DFT results

Calculations on the initial uptake of (2,4-dimethylpentadienyl)(ethylcyclopentadienyl)ruthenium after the inhibitor 3-hexyne (100 Pa; a layer with a one-molecule gap in each cell wherever it stays) on bare TiN(100) versus amorphous Si3N4 with 4.3 NH2 and 4.3 NH per nm² (precursor at 10 Pa) with transition-state theory on rev-vdW-DF2//r²SCAN+rVV10 (no better than guessing on published processes) (remark: this method missed its lab check on sticking probabilities; first steps on ideal surfaces, not a film's selectivity; one patch of a glass that a learned potential made; the limits are for a further step that takes 1 s or no time; the slab has a lower form; this approach missed its lab check on selectivity; uptake on Si3N4 may be too low; uptake on TiN(100) may be too low) yield a lower limit of log10 of the uptake rate on TiN(100) over that on Si3N4 (150 °C) of 0.1, a lower limit of log10 of the uptake rate on TiN(100) over that on Si3N4 (250 °C) of 3.3, a upper limit of log10 of the uptake rate on TiN(100) over that on Si3N4 (150 °C) of 10.7 and a upper limit of log10 of the uptake rate on TiN(100) over that on Si3N4 (250 °C) of 7.4.